{"formula": "rutile titanium dioxide", "case": "Re_Ti defect, charge 0, spin 3/2, about D2h symmetry, nucleus: Ti with 6 O at 1.92 to 2.00 Å, 2.99 Å from the atom with the most spin, mean of 2 alike", "xc": "PBEsol on HSE06 geometries", "remark": "not checked against measurements; the sign means little, as η is near 1", "⁴⁷Ti quadrupolar coupling constant [MHz]": -11.9}
{"formula": "reaction (Cp)* → cyclo[CCHCHCHCH]* + H* on Si/Ti-terminated C54-TiSi2(131) (axes a < b < c)", "xc": "optB88-vdW//rev-vdW-DF2", "remark": "not checked against measurements", "energy of reaction with all species adsorbed separately [eV]": 0.15}
{"formula": "amorphous In-Ga-Zn oxide (In:Ga:Zn = 1:3:6)", "case": "H atom (of a hydroxyl; nearest O at 1.005 and 1.71 Å; its O has Ga at 1.92 Å (which has 4 O), Zn at 2.05 Å (4 O), Zn at 2.16 Å (4 O)) at an O vacancy holding two H (charge +2; as one H on metal and a hydroxyl; the missing O was bonded to 4 Zn; nearest metals Zn at 1.8 Å, Zn at 2.1 Å, Zn at 2.7 Å, Zn at 2.9 Å and Ga at 3.5 Å)", "xc": "LAK on r2SCAN geometries", "remark": "such values missed their lab check, which had only other elements; a learned potential made the glass", "NQCC C_Q for ²H [MHz]": 0.181, "asymmetry parameter of the nuclear quadrupole interaction": 0.01}
{"formula": "Ru", "sg": "P63/mmc", "case": "cleavage through a sheet of W on Ru sites in the (0001) plane, 3.95 W per nm² or 1 per 4 primitive cells of the plane, neutral cell, cut between atomic planes 2.13 Å apart", "xc": "r2SCAN+rVV10 on r2SCAN geometries", "remark": "not checked against measurements", "relaxed cleavage energy (sum over both faces) [J/m²]": 6.66}
{"formula": "SiH4* → SiH3* + H* on I-precovered, Si-terminated NbSi2(10-12) (5.2 I/nm²)", "case": "periodic surface cell of 1.53 square nanometres", "xc": "harmonic transition-state theory on rev-vdW-DF2", "remark": "this method missed its lab check on clean surfaces' barriers; the layer rearranges into a higher form than its reference, and a lower one may exist; the surface itself rearranges", "log10 of the rate constant of the forward reaction in s⁻¹ at 200 °C": 11.2, "log10 of the rate constant of the forward reaction in s⁻¹ at 300 °C": 11.6, "log10 of the rate constant of the forward reaction in s⁻¹ at 400 °C": 11.8}
{"formula": "Zn_Ga substituent at a Ga dangling-bond site with three N back-bonds near the SiO2/polar-GaN interfaces", "case": "in the GaN, 0.7 Å away from interface 1 with SiO2, gallium face (0001)", "xc": "HSE06", "remark": "one site in one model", "net spin moment of the cell at charge 0 [μ_B]": 0.00, "d(Zn–N), shortest bond of the Zn atom, q = 0 [angstrom]": 1.943, "partial charge of the zinc atom from intrinsic atomic orbitals, charge state 0 [e]": 1.48}
{"formula": "reaction MoO2(acac)2* → MoO(acac)2* + O* on Mo(321)", "case": "acac: acetylacetonate", "xc": "rev-vdW-DF2", "remark": "this method puts whole depositions too far uphill", "energy of reaction with all species adsorbed separately [eV]": -1.41}
{"formula": "cubic indium oxide", "case": "Si_In–Zn_In, charge +1, spin 1/2, on the In site with 6 O at a mean 2.19 Å and the In site with 6 O at a mean 2.19 Å, about C1 symmetry, nucleus: In with 6 O at 2.10 to 2.29 Å, 2.2 Å from the atom with the most spin", "xc": "DD-PBE0 on HSE06 geometries", "remark": "a lower, rearranged state exists; the isotropic part lacks core polarization", "¹¹⁵In isotropic hyperfine constant [MHz]": -75.9, "axial hyperfine parameter b for indium-115 (with A∥ = a + 2b) [MHz]": 0.83}
{"formula": "cubic Y2O3", "sg": "Ia-3", "case": "manganese at the yttrium position, charge -1, spin 5/2, on the Y site with 6 O at a mean 2.28 Å, about S6 symmetry, nucleus: O with 3 Y at 2.22 to 2.29 Å and 1 Mn at 2.30 Å, 2.3 Å from the atom with the most spin, mean of 6 alike", "xc": "r2SCAN on HSE06 geometries", "remark": "in a test radical the isotropic part was over 25% off the all-electron value", "¹⁷O A_iso [MHz]": -6.84, "A_dip(¹⁷O) (A∥ = A_iso + 2A_dip) [MHz]": -0.87}
{"formula": "melt-quenched amorphous InGaZnO4 (quench rate 270 K/ps)", "case": "O atom (of those within 4 Å) whose 1s level changes most at an O vacancy (charge +2)", "xc": "r2SCAN with a full core hole", "remark": "such values missed their lab check; a learned potential made the glass; some sites aren't minima in HSE06; some sites include a lasting rearrangement of the glass", "spectral centroid Ec of the O K-edge absorption over 528–548 eV at 1 eV broadening, calibrated using the measured ZnO peak and averaged over the 4 sites with 2 In + 1 Ga coordination [eV]": 538.45, "spectral centroid Ec of the O K-edge absorption over 528–548 eV at 1 eV broadening, calibrated using the measured ZnO peak and averaged over the 3 sites with 2 In + 2 Zn coordination [eV]": 538.42, "spectral centroid Ec of the O K-edge absorption over 528–548 eV at 1 eV broadening, calibrated using the measured ZnO peak and averaged over the 6 sites with 1 In + 2 Ga coordination [eV]": 538.50, "E_centroid (O K-edge XAS, 528–548 eV, 1 eV broadening, calibrated to expt. ZnO peak, avg. of the 5 sites bonded to 1 In + 1 Ga + 2 Zn) [eV]": 538.49, "avg. O K-edge XAS ΔE_onset (34 sites, ref. same atom without defect) [eV]": -0.09, "minimum signed shift among 34 sites of the O K-edge NEXAFS onset from that of the same atom in the defect-free cell [eV]": -1.40}
{"formula": "polar orthorhombic (Pca21) Hf0.5Zr0.5O2 with Zn on 3.12% of the cation sites and compensating vacancies on 1.56% of the O sites", "case": "(111) film at +2% biaxial strain, one quasi-random Zr16Hf15ZnO63 cell", "xc": "GGA-PBEsol", "remark": "not checked against measurements", "average low-frequency dielectric constant at constant strain": 27.2, "low-frequency dielectric constant along the growth direction at constant strain": 25.6, "one third of the trace of the optical dielectric tensor": 5.27, "static relative permittivity εr along the long axis a at constant strain": 22.5, "static dielectric constant along b at fixed strain": 29.6, "static relative permittivity εr along the polar c-axis at constant strain": 29.4}
{"formula": "amorphous oxide of Ga and Zn in the atomic ratio 1:2", "case": "O atom (bonded to 1 Ga and 2 Zn; to 2 Ga and 2 Zn without the defect; 3.68 Å from the defect) at an O vacancy (charge +2; the missing O was bonded to 1 Ga and 2 Zn; nearest metals Zn at 1.8 Å, Ga at 1.9 Å, Zn at 2.2 Å, Ga at 3.1 Å and Zn at 3.4 Å)", "xc": "r²SCAN", "remark": "not checked against measurements; a learned potential made the glass; includes a lasting rearrangement of the glass; without the cell's charged background, about 0.2 eV higher per unit of positive charge; with the core hole its sign may differ", "initial-state O 1s core-level binding energy shift relative to the O average in the defect-free film [eV]": -0.31, "initial-state O 1s core-level shift (CLS) from the same atom's binding energy in the pristine structure [eV]": -0.36}
{"formula": "V2N", "sg": "P-31m", "case": "B migration by the interstitial mechanism, at the highest saddle for diffusion in three dimensions, B next to 6 V, host N displaced off the lattice sites", "xc": "r²SCAN", "d_min(B-V) [angstrom]": 2.01, "B offset from the closest perfect-lattice N position (a vacancy) [angstrom]": 0.10}
{"formula": "CoSi2(001)/Pca2_1-HfO2(001)/CoSi2(001) junction in short circuit with Co termination of both electrodes", "case": "8 cation planes thick, fluorite-type CoSi2 strained to fit the film, abrupt single-domain model, polarization counted from cubic fluorite, polarized from bottom to top, with one O moved from the film's outermost layer into the electrode at the top interface, one per 52 Å², neutral cell", "xc": "LDA on r2SCAN+rVV10 geometries", "remark": "the same calculation in r2SCAN+rVV10 missed its lab check; the electrode is strained by up to 5.6%", "energy to transfer that O atom into the electrode [eV]": 3.24}
{"formula": "iridium", "sg": "Fm-3m, #225", "case": "cleavage along a (111) plane doped with Hf at Ir sites, hafnium sheet concentration 3.91/nm², equivalent to 1 in every 4 primitive planar cells, neutral supercell, split at an interlayer distance of 2.22 Å", "xc": "RPBE on rescaled r2SCAN geometries", "remark": "not checked against measurements", "relaxed cleavage energy (sum over both faces) [J/m²]": 4.12}
{"formula": "reaction Pt(CH3)2(CO)2* → Pt(CH3)2(CO)* + CO* on Si-terminated PtSi(011) (axes b < a < c) precovered with 15.8 Si per nm²", "case": "periodic surface cell of 1.58 square nanometres", "xc": "rev-vdW-DF2", "remark": "the surface itself rearranges; the search may have missed a lower arrangement of the layer", "transition-state Pt–C bond length for the bond being broken [angstrom]": 2.82, "transition-state imaginary-mode wavenumber with immobile slab atoms, sign dropped [1/cm]": 33, "transition-state net Bader charge of the adsorbate [e]": -0.50, "E_ZPE(TS) − E_ZPE(IS) [eV]": -0.07}
{"formula": "gaseous NiMe2(tmeda)", "case": "name: dimethyl(tetramethylethylenediamine)nickel", "xc": "binary-encounter-Bethe (BEB) theory on G0W0 levels//ωB97X-D3(BJ)", "remark": "not checked against measurements", "total EI cross section (50 eV) [Å²]": 33.2, "total EI cross section (70 eV) [Å²]": 35.4, "total EI cross section (100 eV) [Å²]": 35.0, "total EI cross section (200 eV) [Å²]": 28.7, "total EI cross section (500 eV) [Å²]": 17.6, "total EI cross section (1000 eV) [Å²]": 10.9}
{"formula": "initially bare Au(111), after adsorbing 10.3 Cl per nm²", "case": "reaction HCl(g) → Cl(surface) + 1/2 H2(g), 0.87 nm² cell", "xc": "RPBE//r2SCAN+rVV10", "remark": "r2SCAN+rVV10 missed its lab check; a rebuilt layer, which a real surface needn't reach", "ΔEr averaged over coverage from 0 to this value [eV]": 0.50}
{"formula": "vacant O site with 2 additional H near the a-SiO2/a-InGaZnO4 interface (model #2)", "case": "a-SiO2 side of interface 2, d = 5.7 Å", "xc": "HSE06", "remark": "one site in one model; includes a wider rearrangement of the stack; the passivant doesn't stay bonded at the defect; an unsure charge correction; its depth differs with its charge; not checked against measurements", "E_reaction (passivation, H2 reservoir) at EF = E_midgap of amorphous InGaZnO4, negative for exothermic [eV]": -1.48}
{"formula": "m-HfO2(010) between two Mo(110) contacts (5.6 extra O/nm²)", "case": "O vacancy (1.7 Å into the monoclinic HfO2(010) from the electrode's outer plane; nearest its centre are Hf at 2.0 Å, Mo at 2.1 Å and Mo at 2.2 Å) in a stack", "xc": "PBEsol on r2SCAN geometries", "remark": "atoms' shifts narrowly missed their lab check; one small model of the interface", "defect-induced initial-state O 1s core-level shift for one atom 2.5 Å from the defect center [eV]": 0.17, "defect-induced initial-state O 1s core-level shift for one atom 2.9 Å from the defect center [eV]": 0.02, "defect-induced initial-state Mo 3d core-level shift for one atom 3.0 Å from the defect center [eV]": 0.07, "defect-induced initial-state O 1s core-level shift for one atom 3.2 Å from the defect center [eV]": -0.01, "defect-induced initial-state O 1s core-level shift for one atom 3.3 Å from the defect center [eV]": -0.07, "defect-induced initial-state Mo 3d core-level shift for one atom 3.3 Å from the defect center [eV]": -0.04}
{"formula": "hafnium-doped InAs (F-43m) with a dopant concentration of 5.6×10²⁰ atoms/cm³ (3.12% of the indium replaced)", "case": "regular array of uncharged dopant atoms, r2SCAN+rVV10-optimized cell of the undoped host, spin-orbit effects omitted", "xc": "TASK on r2SCAN geometries", "remark": "not checked against measurements; dopant states pin the Fermi level, so the carrier count is an estimate", "percentage contribution of hafnium to the conduction band minimum (CBM) [%]": 0.6, "energy of the minority-spin conduction band edge relative to the majority-spin edge [eV]": 0.018}
{"formula": "added oxygen atom in amorphous Cu50Ta50", "case": "one cell, most favorable site, Ta–2.12/2.15/2.17/2.24/2.25/2.31 Å, ZPE neglected", "xc": "PBEsol on rescaled r2SCAN geometries", "remark": "not checked against measurements; a learned potential made the glass", "solution energy Es per dissolved atom at the energetically preferred site, from O2 gas (spin S = 1) [eV]": -4.07}
{"formula": "a-HfO2/a-In2O3 stack", "case": "Hf atom (bonded to 6 O at 1.96 to 2.33 Å; 2.3 Å from the defect's centre; 0.6 Å into the amorphous HfO2 from the interface) at an O vacancy (charge 0; 1.3 Å into the amorphous In2O3 from the interface) in a stack", "xc": "HSE06 ΔSCF", "remark": "atoms' shifts narrowly missed their lab check; one small model of the interface; the frozen core made Hf's shifts 21% too large in test molecules", "EB(Hf 4f, with defect) − EB(Hf 4f, same atom without defect) [eV]": -0.15}
{"formula": "F dopant at the O site of amorphous Ga-Zn-O with cation ratio Ga:Zn = 2:1", "case": "averaged across sites, EF at the CBM, relative to half the F2 and half the O2 energies", "xc": "HISS", "remark": "a learned potential made the glass; not checked against measurements", "E_form, charge state +1 [eV]": 0.31, "E_form, charge state -1 [eV]": 0.29}